With rev-vdW-DF2, we obtain for BH2F(a) → BHF(a) + H(a) on the Mo(321) facet (remark: this method missed its lab check) an E_a from the adsorbed reactant of 0.07 eV and a transition-state energy relative to the gas-phase reactant of -1.92 eV.

With r²SCAN+rVV10//rev-vdW-DF2, we obtain for the decomposition of surface-bound C2H4 to 2 surface-bound CH2 fragments on the Ru(0001) facet (remark: the same calculation in rev-vdW-DF2 missed its lab check) an E_a from the adsorbed reactant of 1.02 eV and a transition-state energy relative to the gas-phase reactant of -0.70 eV.